## Zr4Hf2CN5 [Pmmm], neutral C_N (site 2 of 3), 48 atoms/cell
N12 results
D(E) averaged from about 0.4 eV below to about 0.4 eV above E_F: 0.307 states/eV per atom

## Nb3Mo3AgAl [R3]
r²SCAN results
D(E) averaged from about 0.4 eV below to about 0.4 eV above E_F: 1.007 states/eV per atom

## HfCu2P2 [P-3m1], Ta_Hf, 1 out of 6
DFT-LDA results
D(E) averaged from about 0.4 eV below to about 0.4 eV above E_F: 0.231 states/eV per atom

## Ga6RhY2 [P-3], neutral Rh_Y, 27 atoms/cell
GGA-PBEsol results
D(E) averaged from about 0.4 eV below to about 0.4 eV above E_F: 0.471 states/eV per atom

## Rh5In6 [Immm]
HSE results
D(E) averaged from about 0.4 eV below to about 0.4 eV above E_F: 0.312 states/eV per atom

## Co2La2B3C [P1]
GGA-PBEsol results
remark: doubtful: the average over energy may be far from the value at the Fermi level itself, and can even change the other way
D(E) averaged from about 0.4 eV below to about 0.4 eV above E_F: 0.589 states/eV per atom

## Zn2AgBa [R-3m], neutral B_i, 32 atoms/cell
GGA-PBEsol results
D(E) averaged from about 0.4 eV below to about 0.4 eV above E_F: 0.575 states/eV per atom

## MoNbS3Se [P1]
r²SCAN results
D(E) averaged from about 0.4 eV below to about 0.4 eV above E_F: 0.527 states/eV per atom

## Sc6GeSe2S3 [C2/m]
r²SCAN results
D(E) averaged from about 0.4 eV below to about 0.4 eV above E_F: 0.445 states/eV per atom

## W4NbTa3 [Pmmm], neutral Nb_Ta (site 1 of 2), 32 atoms/cell
mTASK results
D(E) averaged from about 0.4 eV below to about 0.4 eV above E_F: 0.685 states/eV per atom

## Rh3La2Ge [R-3m]
HSE12 results
D(E) averaged from about 0.4 eV below to about 0.4 eV above E_F: 0.359 states/eV per atom

## FeZr6As2 [P31m]
mBEEF results
D(E) averaged from about 0.4 eV below to about 0.4 eV above E_F: 0.896 states/eV per atom

## D03 YMg3, neutral V_Mg (next to 8 Mg), 32 atoms/cell
HSE03 results
D(E) averaged from about 0.4 eV below to about 0.4 eV above E_F: 0.452 states/eV per atom

## AlZrSr2O6 [Fm-3m], Mo_Zr, 1 out of 4
OFR2 results
D(E) averaged from about 0.4 eV below to about 0.4 eV above E_F: 0.327 states/eV per atom

## VZn5Pt3 [Imm2]
r2SCAN+rVV10 results
D(E) averaged from about 0.4 eV below to about 0.4 eV above E_F: 0.465 states/eV per atom
electron spin polarization in an energy window around E_F: 28.17 %
maximum site-projected spin moment: 1.919 Bohr magnetons

## Al3NiRhIr [P3m1]
HSE results
D(E) averaged from about 0.4 eV below to about 0.4 eV above E_F: 0.382 states/eV per atom

## Ba2Y4Se3S3 [C2/m]
GGA-PBEsol results
D(E) averaged from about 0.4 eV below to about 0.4 eV above E_F: 0.386 states/eV per atom
BaY2S3–BaY2Se3 mixing energy (P-3m1 endmembers as reference): 13.55 meV atom⁻¹

## CoScBN [P4/nmm]
optB86b-vdW results
D(E) averaged from about 0.4 eV below to about 0.4 eV above E_F: 0.372 states/eV per atom

## ZnTi3N [Cmcm]
DFT-LDA results
D(E) averaged from about 0.4 eV below to about 0.4 eV above E_F: 0.740 states/eV per atom

## Al2Zn2Y [I4/mmm], In_Al, 25% In substitution
DFT-LDA results
D(E) averaged from about 0.4 eV below to about 0.4 eV above E_F: 0.277 states/eV per atom

## Au2Mg2Ba [I4/mmm], neutral V_Au, 25 atoms/cell
HSE12 results
D(E) averaged from about 0.4 eV below to about 0.4 eV above E_F: 0.425 states/eV per atom

## Ca2Cu3NiAs4 [P-4m2], Au substituting for Cu (4-fold site), 1 in 12
r²SCAN results
D(E) averaged from about 0.4 eV below to about 0.4 eV above E_F: 0.416 states/eV per atom

## bcc iron, Ta_Fe, 1 out of 32
GGA-PBEsol results
D(E) averaged from about 0.4 eV below to about 0.4 eV above E_F: 0.872 states/eV per atom
electron spin polarization in an energy window around E_F: 29.77 %
total spin moment m_s of the cell: 66.63 Bohr magnetons
maximum site-projected spin moment: 2.379 Bohr magnetons

## hcp Au [P63/mmc], Cu substituting for Au, 1 in 36
WC results
remark: doubtful
D(E) averaged from about 0.4 eV below to about 0.4 eV above E_F: 0.316 states/eV per atom